First-principles data

We ran DFT (r2SCAN) on Sc2PdGe in Fm-3m and found that its net moment is 0.0 μB per atom.
We ran DFT (PBEsol) on rock-salt YSe in Fm-3m and found that its logarithmic mean energy of the phonons that couple is 11.3 meV, its London penetration depth without defects is 40 nm, its coherence length without defects is 180 nm, its spread of the superconducting gap over the Fermi surface is 69 % and its product of λ and the phonons' mean square energy is 132 meV².
When the (131) surface of RbAu3Cd5 in Cmcm is calculated with DFT (r2SCAN), the surface energy is 0.6 J/m².
When IrTe6I3 in R-3c, no. 167 is calculated with rev-vdW-DF2, the net moment is 0.0 μB per atom.
When HfZr2N (hafnium zirconium nitride) in Cmc2_1, no. 36 is calculated with DFT (r2SCAN), the energy of formation is -1.0 eV per atom.
We ran r²SCAN+rVV10 on Sr3InRhO6 in R-3c and found that its bulk modulus is 125 GPa.
We ran DFT (r2SCAN) on the (111) surface of HoCoGe3 (holmium cobalt germanide) in Cmmm, no. 65 (spin-paired calculation) and found that its work function is 4.0 eV.
When Ca3GdTe4 (calcium gadolinium telluride) in R-3m, no. 166 is calculated with DFT (r2SCAN), the energy of formation is -1.8 eV per atom.
We ran G0W0 from r²SCAN on the Nb-Cu compound Nb3Cu2 in I4/mmm, no. 139 and found that its lifetime of electrons at 2 eV by G0W0 is 7.1 fs, its inelastic mean free path of electrons at 2 eV by G0W0 is 2.1 nm, its inelastic mean free path of electrons at 5 eV by G0W0 is 0.6 nm, its lifetime of holes at 2 eV by G0W0 is 6.3 fs and its inelastic mean free path of holes at 2 eV by G0W0 is 1.62 nm.
When Cu8Ge in I4/mmm is calculated with revTPSS, the computed band gap is 0.0 eV.
When AgCdAlTe3 (silver cadmium aluminum telluride) in I-42d, no. 122 (temperature: 300) is calculated with r²SCAN+rVV10, the lattice thermal conductivity along c at 300 K by the Boltzmann equation in r2SCAN is 1.38 W/(m K).
Measurements on TaBe2 (Fd-3m) find a density of 8.95 g/cm³ (given as specific gravity). When TaBe2 in Fd-3m is calculated with r²SCAN-L, the density is 9.59 g/cm³ and the states at Fermi level is 0.46 per eV per atom.